| Compound | System | Method | Remark | Total electron-impact ionization cross section at 15 eV [Å²] | Total electron-impact ionization cross section at 20 eV [Å²] | Total electron-impact ionization cross section at 30 eV [Å²] | Total electron-impact ionization cross section at 50 eV [Å²] | Total electron-impact ionization cross section at 70 eV [Å²] | Total electron-impact ionization cross section at 100 eV [Å²] |
|---|---|---|---|---|---|---|---|---|---|
| gaseous SiHCl3 | name: trichlorosilane (TCS) | binary-encounter-Bethe (BEB) theory on G0W0 levels//ωB97X-D3(BJ) | not checked against measurements | 1.29 | 4.60 | 9.05 | 12.5 | 13.0 | 12.4 |